Computed values

- alpha-aluminum(III) oxide (R-3c), gallium on the aluminum site adjacent to an interstitial copper atom (Ga(Al)–Cu(i)), charge 0, spin 1/2, about C3 symmetry, nucleus: Al with 6 O at 1.84 to 1.99 Å, 3.35 Å from the atom with the most spin, mean of 3 alike: r²SCAN on HSE06 geometries (remark: this charge is never the stable one; the sign means little, as η is near 1) e²qQ/h of ²⁷Al -2.47 MHz
- wurtzite aluminium nitride, beryllium on the aluminum site adjacent to germanium on the aluminum site (BeAl–GeAl), charge -1, spin 1/2, about Cs symmetry, nucleus: Al with 4 N at 1.89 to 1.91 Å, 2.94 Å from the atom with the most spin, mean of 2 alike, the higher in isotropic coupling's size of 2 such: PBEsol on HSE06 geometries (remark: this charge is never the stable one) e²qQ/h of ²⁷Al -1.92 MHz, integrated spin magnetization in the atom's Voronoi volume 0.027 electrons